With r²SCAN+D3(BJ)-ATM, we obtain for KReCl<sub>6</sub> (R-3) an electronic DOS in a window of about ±0.2 eV centered on the Fermi energy of 0.480 states/eV per atom, a spin polarization near the Fermi level of 100 % and a largest single-site spin moment (m<sub>max</sub>) of 1.415 Bohr magnetons.